First-principles data

According to r2SCAN meta-GGA, lithium orthoantimonate (space group #13) has a square root of the per-axis mean-square displacement (MSD) of Li at 298 K of 0.119 Å, a square root of the per-axis mean-square displacement (MSD) of Sb at 298 K of 0.060 Å and a square root of the per-axis mean-square displacement (MSD) of O at 298 K of 0.079 Å.

According to r2SCAN meta-GGA, titanium(II) sulfide (space group #187) (600 K) has a size of cubic forces relative to harmonic forces in per cent for classical thermal motion of 19, a % of heat-carrying phonon scattering from 4ph processes of 14 and a percentage contribution of tunneling to thermal conductivity of 0.00.

At the r2SCAN meta-GGA level, LaTiGe$_3$ (space group #194) shows a rate of change of the top mode's frequency with pressure of 7.2 cm-1/GPa, a mode Grüneisen parameter γ(ω$_{max}$) of 2.39, a minimum Grüneisen coefficient of vibrational modes with wavenumbers of at least 50 cm-1 of 0.8 and a volumetric elastic modulus of 96 GPa.

At the r2SCAN meta-GGA level, MgAu$_2$F$_8$ (space group #14) shows a vibrational free energy at 50 K of 53 meV/atom, a vibrational free energy at 100 K of 50 meV/atom, a vibrational free energy at 200 K of 36 meV/atom, a vibrational free energy at 298 K of 13 meV/atom, a vibrational free energy at 600 K of -96 meV/atom and a vibrational free energy at 1000 K of -296 meV/atom.